Computed values

transition-state theory on RPBE//r²SCAN+rVV10 gives the etch step (*Si)GeI3 + HF(g) → *SiH + GeI3F(g) (HF breaking the last Ge-Si back bond) on Si(111), with one H on each top Si atom (1.15 nm² cell) (remark: r2SCAN+rVV10 missed its lab check on barriers) a log10 of the rate of passing over the activation barrier in s⁻¹ per available site, gas reactant at 1 Torr, 25 °C of -31.4, a log10 of the rate of passing over the activation barrier in s⁻¹ per available site, gas reactant at 1 Torr, 250 °C of -16.7 and a log10 of the rate of passing over the activation barrier in s⁻¹ per available site, gas reactant at 1 Torr, 600 °C of -8.7.
transition-state theory on HSE06-D3(BJ)//r²SCAN+rVV10 with a CCSD(T) cluster correction gives the etch step (*CH2)SiF2(CH3) + HF(g) → *CH3 + SiF3(CH3)(g) (HF breaking the last Si-C back bond) on α-cristobalite SiO2 cut along the (101) plane and hydroxylated to 4.9 Q³ Si–OH groups per nm² (1.63 nm² cell) (remark: r2SCAN+rVV10 missed its lab check on barriers) a log₁₀[r(1 Torr, 25 °C)/s⁻¹] for reaction from the gas phase (r per free site) of -22.9, a log₁₀[r(1 Torr, 250 °C)/s⁻¹] for reaction from the gas phase (r per free site) of -11.9, a log₁₀[r(1 Torr, 600 °C)/s⁻¹] for reaction from the gas phase (r per free site) of -6.0, a log₁₀[k(25 °C)/s⁻¹] for reaction from the adsorbed complex of -22.2, a log₁₀[k(250 °C)/s⁻¹] for reaction from the adsorbed complex of -7.3 and a log₁₀[k(600 °C)/s⁻¹] for reaction from the adsorbed complex of 0.6.